1. InAs, C at the In position, in the q = +1 charge state: DFT (r2SCAN) (remark: the host's gap nearly or wholly closes in this functional) C–As bond-stretching force constant (4 nearest As neighbours) 3.4 eV/Å²